Calculated properties

compound  space group  system  theory  remark  work function [eV]
Mg2PdAl  P63/mmc  (0001) surface, 8.6 Å film  HSE06  -  3.02
tetragonal Nb5Cu(110) surface  P4/mmm  9.3 Å film  r²SCAN  -  4.46
ScZr4N5  -  slab cut parallel to the (110) plane, about 10 Å thick ({210} on the underlying cubic axes)  PBEsol  -  2.47
Sr6MgAg  -  slab cut parallel to the (100) plane, about 9 Å thick ({110} on the underlying tetragonal axes), with In for the outermost Mg  BEEF-vdW  -  2.88
La2IrPd  P4/mmm  (110) surface, 10.1 Å film  HSEsol  -  2.74
tetragonal Nb5Mo4Ru(101) surface  P4/mmm  12.5 Å film  HISS  -  3.53
monoclinic Au2Ag7Ga2(010) surface  C2/m  8.0 Å film  r²SCAN  -  4.34
CrMnAl2  P4mm  (110) surface, 8.2 Å film  vdW-DF  -  4.38
tetragonal Ti2Rh3(001) surface  I4/mmm  7.5 Å film  rMS-RPBEl  -  4.17
rhombohedral Mg2LaZn2Sn2(11-20) surface  R-3m  4.7 Å film  r2SCAN+SOC  -  3.71
rhombohedral Mg4Cu2Zn(0001) surface  R-3m  7.0 Å film  r²SCAN  -  3.40
tetragonal RuCo2Al3(110) surface  P4/mmm  4.1 Å film  HSE12  doubtful: the cells may be in different spin or electronic states, so their differences needn't come from the stated change  4.66
trigonal HfTa3C2As2(11-20) surface  P3m1  6.6 Å film  rev-vdW-DF2  -  4.40
orthorhombic Co4Ni(001) surface  Immm  6.1 Å film  r²SCAN  -  4.53
orthorhombic Ti3C2N(010) surface  Immm  10.6 Å film  LDA  -  4.11
orthorhombic NbFeP(010) surface  Pnma  7.1 Å film  PBEsol  -  4.42